First-principles data

| crystal | case | theory | remark | adsorption energy (negative if bound) [eV] |
|---|---|---|---|---|
| AlMeCl2 adsorbed on amorphous SiO2 with 4.1 OH per nm² | coverage 0.69 per nm², intact | rev-vdW-DF2//r²SCAN+rVV10 | the same calculation in r2SCAN+rVV10 missed its lab check; one small patch, and a learned potential made the glass; counts from the monomer, though the vapour can be largely dimers; the surface is metastable, as it has a lower form | -1.55 |